First-principles data

Compound, System, Functional, Remark, Quadrupole coupling C_Q of ¹⁷O [MHz]
amorphous InGaZnO4 of low density (5.24 g/cm³), "O atom (bonded to 2 Ga at 1.77 to 1.80 Å), defect-free, quenched sample 5", HSE06 on r2SCAN geometries, such values missed their lab check; a learned potential made the glass, 5.21